Calculated properties

formula; space group; case; theory; V/N [A^3/atom]
monoclinic Pb₄SSe₂Te; C2/m; +0.75% equibiaxial strain in (001); r²SCAN; 30